Mg$_{14}$SiBi (space group No. 38) was studied in r²SCAN, where its CIELAB lightness L* equals 94, its a* equals 0.00, its CIELAB b* (+ yellow, − blue) equals 0.00 and its CIELAB chroma C* equals 0.00.
Within r²SCAN, Au$_{2}$PdGa (space group No. 123) is found to have a CIELAB lightness L* of 78, an a* of 2, a CIELAB b* (+ yellow, − blue) of 8 and a CIELAB chroma C* of 9.
ZrSbH (space group No. 187) was studied in r²SCAN, where its CIELAB lightness L* equals 77, its a* equals 0.00, its CIELAB b* (+ yellow, − blue) equals 11 and its CIELAB chroma C* equals 11.
Pt$_{6}$CuSb (space group No. 123) was studied in r²SCAN, where its CIELAB lightness L* equals 84, its a* equals 2, its CIELAB b* (+ yellow, − blue) equals 2 and its CIELAB chroma C* equals 2.
Within r²SCAN, LaAg6Al2 (space group P4/mmm) is found to have a CIELAB lightness L* of 86, an a* of -1, a CIELAB b* (+ yellow, − blue) of 2 and a CIELAB chroma C* of 3.
Within r²SCAN, SrMgCu (space group P-62m) is found to have a CIELAB lightness L* of 86, an a* of -2, a CIELAB b* (+ yellow, − blue) of 11 and a CIELAB chroma C* of 12.
BaPd$_{2}$Al$_{2}$ (space group No. 139) was studied in r²SCAN, where its CIELAB lightness L* equals 88, its a* equals -3, its CIELAB b* (+ yellow, − blue) equals 11 and its CIELAB chroma C* equals 12.
Within r²SCAN, La$_{2}$Cu$_{4}$AlSn$_{3}$ (space group No. 115) is found to have a CIELAB lightness L* of 77, an a* of -2, a CIELAB b* (+ yellow, − blue) of 4 and a CIELAB chroma C* of 4.